Computed values

rev-vdW-DF2 predicts that atomic F adsorbed on Ru(0001), with a quarter layer of O in hcp hollows (2×2) (0.99 adsorbates per nm²) has a shortest adsorbate–surface F–Ru distance of 1.93 Å.